Computed values

Co4PdNi (P3m1), (11-20) surface, 7.6 Å film by HSE06 hybrid DFT (remark: doubtful: the run may have ended in a false, metastable or unconverged electronic or spin state) -> density of states within about 0.2 eV of the Fermi level 0.197 states/eV per atom, spin polarisation near the Fermi level 9.09 %, largest spin moment on one atom 2.172 μB